Computed values

first transition state in the aqueous cleavage of the Sb-O bond of Sb(OH)2-OSb(OH)2 (a cluster model of the native oxide of a III-V compound of Sb) by OH⁻, 3 further explicit waters, etchant at 1 mol/L, associative path; at this point: Sb-O forms and H transfer by ωB97M-V/SMD//B3LYP-D4 -> Wiberg bond index (WBI) for the Sb-O bond to the departing group 0.71, q_IAO(central Sb) 1.55 e, IAO atomic charge on the departing O atom -1.03 e, Sb-O Wiberg bond order (forming bond) 0.22
first transition state in the aqueous cleavage of the Sb-O bond of Sb(OH)2-OSb(OH)2 (a cluster model of the native oxide of a III-V compound of Sb) by HCl, 3 further explicit waters, etchant at 1 mol/L, its parts already together, associative path; at this point: Sb-Cl forms and H transfer by ωB97M-V/SMD//B3LYP-D4 -> Wiberg bond index (WBI) for the Sb-O bond to the departing group 0.59, q_IAO(central Sb) 1.59 e, IAO atomic charge on the departing O atom -0.90 e, Sb-Cl Wiberg bond order (forming bond) 0.20